Computed values

According to r2SCAN meta-GGA, Rh5ScSi2Y2 (P4/mbm, #127) has a colour parameter L* of 73, an a* coordinate in CIELAB color space of 4, a b* coordinate in CIELAB colour space of 10 and a colour coordinate C* (CIELAB) of 11.
At the r2SCAN meta-GGA level, Na2MnPuS4 (P2/m) shows an average net Bader charge per Na atom of 0.86 e, an average net Bader charge per Mn atom of 1.30 e, an average net Bader charge per Pu atom of 1.96 e and an average net Bader charge per S atom of -1.24 e.
At the r2SCAN meta-GGA level, fergusonite thulium orthoniobate shows a G of 66.9 GPa, a modulus of elasticity of 177 GPa, a transverse contraction ratio of 0.32, a density of 7.61 g/cc, a bulk modulus of 161 GPa and a Ranganathan–Ostoja-Starzewski anisotropy index of 0.89.
At the r2SCAN meta-GGA level, Sr2CuGeSi2 (Fmmm) shows an interband ε2 at 3 eV of 12 and an interband ε2 at 5 eV of 7.2.